hybrid DFT (HSE06) predicts that a Si dangling bond (backed by three Si, a centre of the Pb family) near the interface of SiO2/Si(110) interface (depth in Si = 0.9 Å, relative to interface 2) (remark: one site in one model; this method failed its lab check) has a vertical level above valence band of Si (charge +1 to 0) of 0.34 eV, a relaxation energy after the vertical transition (charge +1 to 0) of 0.18 eV, a vertical level above valence band of Si (charge 0 to +1) of -0.07 eV, a relaxation energy after the vertical transition (charge 0 to +1) of 0.22 eV and a mass-weighted displacement ΔQ between the charge states (+1/0) of 1.9 amu^½ Å.